Computed values

According to DFT-r2SCAN, face-centered cubic rhodium metal has an electronic density of states near the Fermi level (within about 0.2 eV) of 1.271 states/eV per atom and an avg. Fermi velocity vF of 6.290 10⁵ m/s.